First-principles data

At the TASK on r2SCAN+rVV10 geometries level, HfS2 in space group P-3m1 doped to 6.2×10²⁰ cm⁻³ with Br on the S sublattice (2.08% of sites) (bulk layered crystal, periodic array of neutral dopants, at the undoped r2SCAN+rVV10 lattice, no spin-orbit coupling) (remark: the same calculation in HSE06 missed its lab check) shows an optical effective mass (undoped host with as many electrons in rigid bands) of 0.707 m_e and a unscreened plasma energy (undoped host with as many electrons in rigid bands) of 1.10 eV.

According to r2SCAN-D4//ωB97X-D3(BJ), the gas-phase formation of Mo(CH3)F5 and Ga(CH3)2F from MoF6 and Ga(CH3)3 via ligand exchange (remark: not checked against measurements) has a reaction enthalpy at 298 K of 9.5 kJ/mol.

At the DFT-r2SCAN level, pentamolybdenum trisilicide in I4/mcm (W5Si3-type structure, in tension along [110], other stresses relaxed) shows a stiffness of the softest long-wavelength acoustic wave (at 10% tensile strain) of 43.1 GPa.

At the HSE06 ΔSCF on r2SCAN geometries level, the Si_Hf-Cu_i complex in baddeleyite-type hafnium dioxide (charge +1, atom: Si with 5 O at 1.67 to 1.89 Å and 1 Cu at 2.34 Å, part of the defect) (remark: such values missed their lab check; the frozen core may make Si's shifts 10 to 20% too large) shows a core-level Si 2p binding-energy shift (relative to Si on Hf's site at charge 0) of 0.27 eV.

According to transition-state theory on PBEsol, a single Zn atom adsorbed on Hf(0001) (remark: the same calculation in r2SCAN+rVV10 missed its lab check on barriers; only a scale, as the barrier is under 3 kT) has a rate per path of hopping in the easiest direction (400 °C) of 1.4e+11 s⁻¹.

At the r2SCAN+rVV10 level, one triplet O2 molecule in GeO2 with an amorphous structure (at one cell's lowest site, centred 2.96 Å from the nearest atom of the undisturbed glass, closest contact O to O 2.95 Å) (remark: not checked against measurements; a learned potential made the glass; the search can miss sites where the gas takes an electron or reacts) shows a solution energy (from the free gas, negative if bound) of -0.30 eV and a zero-point correction to the solution energy of 0.02 eV.

At the DFT-r2SCAN level, an In atom (bonded to 5 O at 2.08 to 2.33 Å) in In-Ga-O in the amorphous phase (In:Ga at. ratio 1:2) (defect-free, quenched sample 7) (remark: such values missed their lab check, which had only other elements; a learned potential made the glass) shows a quadrupole coupling C_Q of ¹¹⁵In of 311 MHz and a field-gradient asymmetry η of 0.79.

According to LAK on r2SCAN geometries, an In atom (bonded to 6 O; 3.93 Å from the defect) at an O vacancy (charge 0; the missing O was bonded to 1 Ga and 2 Zn; nearest metals Zn at 1.6 Å, Ga at 1.6 Å, Zn at 2.1 Å, Zn at 3.3 Å and Ga at 3.3 Å) in amorphous In-Ga-Zn oxide (In:Ga:Zn = 1:1:2) (remark: such values missed their lab check, which had only other elements; a learned potential made the glass; includes a lasting rearrangement of the glass; the sign means little, as η is near 1) has a quadrupole coupling C_Q of ¹¹⁵In of 141 MHz.